DFT results

crystal, symmetry, case, theory, remark, net magnetic moment μ [μB per atom]
Cu1 Mg1 O2, P3m1, P3m1 order with 38% unlike pairs, PBE+U, doubtful, 0.13